Computed values

compound  case  functional  remark  result
amorphous SiO2 with 1.4 free OH per nm²  etch step (*O)3SiF + HF(g) + H2O(g) → (*O)2SiF2 + *OH + H2O(g) (HF breaking the Si-O back bond, with H2O as the proton's relay), at the Si that starts bonded to F at 1.58, O at 1.63, O at 1.63 and O at 1.65 Å, whose 1.65 Å bond breaks, 1.45 nm² cell  HSE06-D3(BJ)//r²SCAN+rVV10  one patch of a glass that a learned potential made; one site of one small amorphous model; other bonds change too; the surface is metastable, as it has a lower form  calculated gap of the thin slab with its surface states (after the step, with any gaseous product gone) 6.97 eV; highest occupied level of the slab (after the step, with any gaseous product gone, relative to vacuum) -8.78 eV; lowest unoccupied level of the slab (after the step, with any gaseous product gone, relative to vacuum) -1.81 eV
Si(100)-(2×1):H with one H per dimer atom  etch step (*Si)2(*SiH)Si• + CH3F(g) → (*Si)2(*SiH)SiF + CH3(g) (the dangling bond taking F from CH3F), 1.18 nm² cell  HSE06-D3(BJ)//r²SCAN+rVV10  its k-points omit Γ, so the gap may be too wide  calculated gap of the thin slab with its surface states (before the step) 1.47 eV; highest occupied level of the slab (before the step, relative to vacuum) -5.29 eV; lowest unoccupied level of the slab (before the step, relative to vacuum) -3.82 eV; calculated gap of the thin slab with its surface states (at the transition state) 0.55 eV; calculated gap of the thin slab with its surface states (after the step, with any gaseous product gone) 2.09 eV; highest occupied level of the slab (after the step, with any gaseous product gone, relative to vacuum) -5.70 eV
β-Si₃N₄(0001) surface with 6.0 NH₂/nm² and 6.0 NH/nm²  reaction N-H* + YCp3 → N-Y(C5H5)2* + CpH (first ligand exchange), 1.50 nm² cell  HSE06-D3(BJ)//r²SCAN+rVV10  -  calculated gap of the thin slab with its surface states (before the step) 4.14 eV; highest occupied level of the slab (before the step, relative to vacuum) -4.87 eV; lowest unoccupied level of the slab (before the step, relative to vacuum) -0.73 eV; calculated gap of the thin slab with its surface states (at the transition state) 3.41 eV; calculated gap of the thin slab with its surface states (after the step, with any gaseous product gone) 3.38 eV; highest occupied level of the slab (after the step, with any gaseous product gone, relative to vacuum) -4.89 eV